1. TlIn2F7(010) surface (Imm2): r2SCAN+rVV10 E_surf 0.6 J/m2
2. TlInP2 (I-42d): evGW0 from r2SCAN evGW0 direct band gap 0.33 eV
3. lithium hexafluorobismuthate (LiBiF6) (R-3), (01-12) surface: r2SCAN+D3 IE (semilocal DFT) 11.12 eV, semilocal EA 7.40 eV
4. GeSi2O6 (C2): r2SCAN meta-GGA stabilisation energy of the self-trapped hole relative to the delocalised hole 0.76 eV, self-trapped hole level depth 2.13 eV, depth of the self-trapped hole level on O 2.13 eV
5. MnTaTe (F-43m): r2SCAN meta-GGA heat of formation 0.0 eV atom⁻¹
6. Ag2S (P212121), (100) surface: r2SCAN meta-GGA IP 5.6 eV
7. trizirconium tetranitride (Zr3N4) (Cmmm): r2SCAN meta-GGA computed band gap 0.0 eV; vs expt.: Zr3N4 (phase not stated): band gap = 2.2 eV (approximate value)
8. Ti5N2(11-1) surface (C2/c): r2SCAN meta-GGA work function 3.4 eV
9. hafnium metal (Hf) (Amm2): r2SCAN meta-GGA net magnetic moment μ 0.0 μB/atom
10. Li3AlP2 (Cmce): r2SCAN meta-GGA optical dielectric constant calculated with r2SCAN 6.28
11. SnV2O7 (Pa-3): r2SCAN meta-GGA net magnetic moment μ 0.0 μB/atom
12. CuGaSiSe4 (I-4), (001) surface, slab: large: the study of adsorption in HSE06 (starting from r2SCAN's structures) HSE06 adsorption energy of CO -0.71 eV
13. Cd2Sb2O7 (Fd-3m): r2SCAN meta-GGA shear modulus μ 94 GPa, Young's modulus 240 GPa
14. KBe6I13 (R-3): r2SCAN+rVV10 mean atomic volume 33 Å3/atom
15. Ca5Bi2O2 (Imma): HSE06 hybrid DFT computed band gap 1.6 eV
16. ZrPt2Sn3 (P-4m2): r2SCAN+rVV10 computed band gap 0.0 eV